Bi2S3O12 [C2/c, #15], P_O defect (site 3 of 6), 1 in 24 by LDA => M_tot per cell 1 Bohr magnetons, highest spin moment of any atom 0.743 Bohr magnetons